Computed values

compound & space group & theory & cell volume per atom [Å3/atom] \\
\hline
Hg5ZnS4Te2 & P3m1, No. 156 & PET-MAD-S 1.6+D3(BJ) (machine-learned potential) & 27.3 \\
Heusler Mn2VAl & Fm-3m & PET-OMat-S (machine-learned potential) & 12.3 \\